The complex formed by a substitutional gold impurity and a hydrogen interstitial defect in Si-I was studied in r²SCAN, where its transition level above valence band (+1/0) equals 0.07 eV, its transition level above valence band (0/-1) equals 0.45 eV and its transition level above valence band (-1/-2) equals 0.81 eV. A carbon vacancy defect in magnesium carbide Mg2C3 in C2/m, No. 12 (site 2a at 0 0 0) was studied in r2SCAN with HSE06 band edges (remark: further charges may be stable), where its transition level above valence band (+2/+1) equals 1.44 eV, its transition level below conduction band (+2/+1) equals 0.86 eV, its transition level above valence band (+1/0) equals 1.55 eV, its transition level below conduction band (+1/0) equals 0.75 eV, its transition level above valence band (0/-1) equals 1.82 eV and its transition level below conduction band (0/-1) equals 0.48 eV. The complex formed by a calcium dopant on an aluminum site and a calcium dopant on an aluminum site in alpha-Al2O3 was studied in r²SCAN (remark: the host may rearrange around Ca_Al–Ca_Al(+2)), where its binding energy (positive if they attract) (Ca_Al(+1) + Ca_Al(+1) → Ca_Al–Ca_Al(+2)) equals 0.11 eV. Within r2SCAN+rVV10, the (10-17) facet of BiSiTe3 in R-3, No. 148 (top layer Te, then Te (out of SiTe), Si (out of SiTe), BiTe and Te) is found to have a tensile surface stress averaged over directions of 0.2 N/m. Within HSE06, an arsenic-on-germanium antisite defect in chalcopyrite MgGeAs2 is found to have an emission width at 300 K (hole capture at charge 0) of 0.24 eV. The (10-10) facet of yttrium platinum silicide Y2PtSi3 in P6/mmm, No. 191 (top layer PtSi, then 2 Si and, on the other side, top layer 2 Y, then PtSi) was studied in r²SCAN, where its mean surface energy equals 1.89 J/m² and its mean tensile surface stress averaged over directions equals 0.6 N/m. The complex formed by a nitrogen dopant on an oxygen site and an yttrium dopant on a hafnium site in monoclinic HfO2 in P2_1/c, No. 14 was studied in HSE06 (remark: the host may rearrange around N_O–Y_Hf(+2); the host may rearrange around N_O(+3)), where its binding energy (positive if they attract) (N_O(+3) + Y_Hf(-1) → N_O–Y_Hf(+2)) equals 1.01 eV. Within HSE06, the complex formed by a carbon dopant on a nitrogen site and a calcium dopant on an aluminum site in w-AlN (remark: C_N–Ca_Al(+4) may not be converged; C_N(+5) may not be converged) is found to have a binding energy (positive if they attract) (Fermi level at the valence band's top) of 2.85 eV.